Simulation summary

formula & symmetry & case & method & remark & result \\
\hline
hexagonal SrAu4Zn6 & P-6m2 & neutral missing zinc atom (11-fold site), 33-atom cell, from the pure elements & vdW-DF-cx & doubtful: it includes the strain energy of another functional's geometry & formation enthalpy 1.41 eV \\
rhombohedral Y8C3N & R-3m & neutral antisite nitrogen on the carbon sublattice, 24-atom cell, from the pure elements & r2SCAN+SOC & - & formation enthalpy -2.34 eV \\
cubic Sc4Ge3 & I-43d & - & HISS & - & density of states within about 0.4 eV of the Fermi energy 0.381 states/eV per atom; GH 60.73 GPa; aggregate Young's modulus Y (VRH) 149.2 GPa; elastic constant C11 194.8 GPa; elastic constant C12 40.11 GPa; elastic constant C44 51.62 GPa \\
orthorhombic TaAlB & Cmcm & - & HISS & - & density of states within about 0.2 eV of the Fermi energy 0.242 states/eV per atom \\
hexagonal Ba5Al5Si & P-6m2 & strontium substitutional on barium (5-fold site), 1 in 15 & HSE06 & - & density of states within about 0.4 eV of the Fermi energy 0.342 states/eV per atom \\
trigonal Pb2SnSTe2 & P3m1 & bromine substitutional on tellurium (next to 6 Pb), 1 in 8 & GGA-PBEsol & doubtful & net spin magnetization integrated over the cell 0.482 μB; highest spin moment of any atom 0.021 μB \\
Cs4TlBi3 & Pmm2 & neutral Tl vacancy, 32-atom cell & r²SCAN & - & average nearest-neighbor outward relaxation at the defect site 0.034 Å; max. displacement of host atoms 0.244 Å \\
triclinic Sn4Ge10SiC & P1 & - & GFN1-xTB (tight binding) & - & mean atomic volume 23.7 Å3/atom \\
monoclinic Pt3TeSe3S2 & Cm & - & HSE06+D3(BJ) & doubtful: it includes the strain energy of another functional's geometry & E_mix (ref. Pt3TeS5 and Pt3TeSe5, both Cm) 12.85 meV/atom \\
monoclinic Ag4Ni5 & C2/m & - & WC & - & density of states within about 0.4 eV of the Fermi energy 1.171 states/eV per atom; spin polarisation of the electronic states near the Fermi level -52.72 %; highest spin moment of any atom 0.573 μB \\
orthorhombic TiIr5 & Cmmm & (010) facet, 11.6 Å film & PET-OMAD-S (machine-learned potential) & - & specific surface energy 2.71 J/m^2 \\
Nb4W3Mo4 & - & film, in (110) orientation,, about 9 Å thick (on the ordered crystal's own axes) & HSE06 & - & WF 4.25 eV \\
Cu2ZnSnS4 & I-42m & Bi substituting for Cu, 1 in 10 & HSE06 & - & computed max. energy gap near EF 1.002 eV; computed electronic gap between occupied and empty levels 0.000 eV \\
tetragonal Mn2Ge & I4/mmm & (100) facet, 8.8 Å film & GGA-PBEsol & - & computed energy band gap 0.00 eV \\
C15 NbCr2 & - & palladium substitutional on chromium, 1 in 16 & LDA & - & density of states within about 0.4 eV of the Fermi energy 1.174 states/eV per atom \\
tetragonal LaSc3Co4Ge2Si2 & I4mm & - & GGA-PBEsol & - & density of states within about 0.4 eV of the Fermi energy 0.871 states/eV per atom; GH 35.63 GPa; aggregate Young's modulus Y (VRH) 94.57 GPa; largest normal-mode wavenumber at the simulation cell's Brillouin-zone center 381.2 cm^-1; E_mix (ref. La2Co2GeSi and Sc2Co2GeSi, both P4mm) 53.74 meV/atom; polycrystalline Poisson's ratio ν (Hill average) 0.327 \\